Calculated properties

Hf3RhCu2 [P4/mmm], (110) surface, 9.2 Å film; DFT (PBEsol); surface energy: 1.8 J/m2
Au2Cu2Sn [P4/mbm], (100) surface, 6.9 Å film; SG4 (remark: doubtful); work function: 4.1 eV
Cs2K2SnGeF12 [C2]; MS-B86bl (remark: doubtful: it includes the strain energy of another functional's geometry); energy of formation: -2.6 eV/atom
Hf4Zr2TiN7 [R3m], O substituting for N (site 4 of 7), 4.76% O; vdW-DF3-opt1; density of states within about 0.4 eV of the Fermi level: 0.338 states/eV per atom
monoclinic Pt$_{3}$Si, substitutional tin on the silicon site (Sn$_{Si}$), on 1 of 8 sublattice sites; DFT (r2SCAN); density of states within about 0.4 eV of the Fermi level: 0.312 states/eV per atom
MnRh$_{2}$Al$_{3}$ [P4/mmm, no. 123]; DFT (r2SCAN) (remark: doubtful; without LO-TO splitting); top optical phonon: 395 cm-1
HfZr2TiS8 [P2], sheet, 1 layer; HSE06+D3; mean distance to the nearest neighbour: 2.480 Å; height between the outermost atoms: 2.914 Å; lattice constant a: 6.217 Å; lattice constant b: 7.187 Å
TiPt$_{2}$Zn$_{2}$ [C2/m, no. 12]; DFT (PBEsol); density of states within about 0.2 eV of the Fermi level: 0.557 states/eV per atom
Hf3Ta2Se10 [C2/m], sheet, 2 layers; rVV10; density of states within about 0.2 eV of the Fermi level: 0.371 states/eV per atom
Au$_{2}$Cu$_{2}$Sn$_{3}$Bi [P3m1, no. 156], (11$\bar{2}$0) slab, 6.4-Å-thick slab; DFT (LDA) (remark: doubtful: it includes the strain energy of another functional's geometry); surface energy: 1.0 J/m2
NaAlSe$_{2}$ [C2/c, no. 15], substitutional antimony on the selenium site (Sb$_{Se}$), on 1 of 16 sublattice sites; rMS-RPBEl; calculated widest gap near the Fermi level: 2.030 eV; calculated gap between filled and empty levels: 0.551 eV
Ca3Sb2P [P63]; r2SCAN+D4; calculated band gap: 0.0 eV
PtPd$_{2}$Te$_{6}$ [P$\bar{3}$m1, no. 164], substitutional bromine on the tellurium site (Br$_{Te}$) (site 2 of 3), on 1 of 24 sublattice sites; hybrid DFT (HSE06); density of states within about 0.4 eV of the Fermi level: 0.363 states/eV per atom
Ba$_{2}$SrAu [P4/mmm, no. 123], substitutional lanthanum on the barium site (La$_{Ba}$), on 1 of 16 sublattice sites; AM05 (remark: doubtful: it includes the strain energy of another functional's geometry); substitution energy: 0.2 eV
Pd$_{6}$Cu$_{2}$Ge [P$\bar{6}$2m, no. 189]; hybrid DFT (HSE06) (remark: doubtful: it includes the strain energy of another functional's geometry); energy of formation: -0.3 eV/atom
PdCuAl$_{2}$ [Fm$\bar{3}$m, no. 225], substitutional gold on the palladium site (Au$_{Pd}$), on 1 of 8 sublattice sites; MACE-MPA-0 (machine-learned potential); substitution energy: 1.3 eV
AgAlSnSe4 [Imma]; SevenNet-0 (machine-learned potential); energy of formation: -0.5 eV/atom
In$_{3}$GaPAs$_{3}$ [P3m1, no. 156], substitutional silicon on the arsenic site (Si$_{As}$) (next to 3 Ga and 1 In), on 1 of 12 sublattice sites; hybrid DFT (HSE06); calculated widest gap near the Fermi level: 0.623 eV; calculated gap between filled and empty levels: 0.000 eV
AcHO$_{2}$ [P2$_{1}$/m, no. 11], (100) slab, 13.0-Å-thick slab; DFT (r2SCAN); surface energy: 0.5 J/m2
Sc$_{2}$TeSe [R3m, no. 160]; DFT (LDA); density of states within about 0.4 eV of the Fermi level: 0.479 states/eV per atom
HfZr$_{2}$CN$_{2}$ [I4/mmm, no. 139], substitutional silicon on the carbon site (Si$_{C}$), on 1 of 5 sublattice sites; hybrid DFT (HSE06); density of states within about 0.4 eV of the Fermi level: 0.227 states/eV per atom
RhCu$_{3}$Ga$_{3}$ [P6$_{3}$/m, no. 176], (0001) slab, 6.2-Å-thick slab; HISS; work function: 4.7 eV
Fe$_{2}$Zr$_{3}$Si$_{4}$ [C2/m, no. 12], (010) slab, 5.8-Å-thick slab; DFT (r2SCAN); surface energy: 1.9 J/m2
CaGe$_{2}$As$_{2}$ [R$\bar{3}$m, no. 166]; hybrid DFT (HSE06); calculated band gap: 0.0 eV